Simulation summary

| compound | system | theory | remark | spacing between the facing atomic planes of layers 1 and 2 (from the bottom) [Å] | spacing between the facing atomic planes of layers 2 and 3 (from the bottom) [Å] | spacing between the facing atomic planes of layers 3 and 4 (from the bottom) [Å] | spacing between the facing atomic planes of layers 4 and 5 (from the bottom) [Å] |
|---|---|---|---|---|---|---|---|
| a 5-layer stack of BN in Ab Bc Ca Ac Ba stacking | sites lettered from the bottom, anions in capitals | LDA | not checked against measurements | 3.228 | 3.234 | 3.260 | 3.229 |